DFT results

LAK gives Al replacing Hf in the TiN(001) / a-HfO2 / TiN(001) stack (8.6×10¹³/cm² at interface 1, 3.2 Å from the electrode's outer plane in a-HfO2, bonded to 1 N + 5 O) (remark: one site in one model; the defect moves or rebonds away from this site) a defect-to-electrode electron transfer (Bader charge analysis) of -0.50 and a charge state of the Al atom by Bader charge partitioning of 2.59 e.
LAK predicts that F interstitial in an Ru(0001)/amorphous HfO2/Ru(0001) stack (7.4 Å from the electrode's outermost atomic layer at interface 1, in the amorphous HfO2, 10.5×10¹³ cm⁻²) (remark: one site in one model; includes another atom's leaving its site) has a defect-to-electrode electron transfer (Bader charge analysis) of -0.61 and a charge state of the F atom by Bader charge partitioning of -0.81 e.